DFT results

AsSSe (I2_12_12_1); r2SCAN meta-GGA; energy of formation: -0.07 eV/atom
B4Ca2Rh3Ru3 (P6/mmm); r2SCAN meta-GGA; energy of formation: -0.50 eV/atom
LiSbO3 (R3c); HSE06 hybrid DFT; energy of formation: -1.68 eV/atom
OsSiY (Pnma); r2SCAN meta-GGA; energy of formation: -0.73 eV/atom
CaSnTe4Tl2 (I-42m); r2SCAN+rVV10; energy of formation: -0.67 eV/atom
BiThGeTaO8 (I-4); r2SCAN meta-GGA; energy of formation: -2.68 eV/atom
CuGaTa (Cmcm); r2SCAN meta-GGA; energy of formation: -0.26 eV/atom
ordered Rb0.5Na0.5TaO3 (Fm-3m); r2SCAN meta-GGA; energy of formation: -2.84 eV/atom